Calculated properties

B2 cobalt monoaluminide, gap: HSE06, wavelength: 248, period: 100, width: 30, height: 120 by Meep, on r2SCAN -> wire-grid extinction ratio at 248 nm 35.7 dB, wire-grid transmittance at 248 nm 44 %